When Ca3Rh2Bi3 (Cmcm) is calculated with r2SCAN, the shear modulus is 29 GPa and the E-modulus is 75 GPa.
When BaNd2S4 (I-42d) is calculated with HSE06 (remark: 4f moments left out), the net magnetic moment μ is 0.00 μ_B/atom.
We ran DD-RSH-CAM with spin-orbit coupling on Cu2Al2Se3S (C2) and found that its theoretical energy by which the lowest direct gap exceeds the band gap with the DD-RSH-CAM functional is 0.00 eV.
When Ag7Cd4MnSi4S16 (P1) is calculated with r²SCANh, the net magnetic moment μ is 0.14 μ_B/atom.